First-principles data

Task: estimate the r2SCAN meta-GGA result for S at the Σ13 (431)[-111] symmetric tilt grain boundary in bcc Mo (0.99 solute atoms per nm²) (remark: this method missed its lab check).
Answer: segregation energy from its most stable site in bulk Mo (negative if bound) (most stable site) -2.10 eV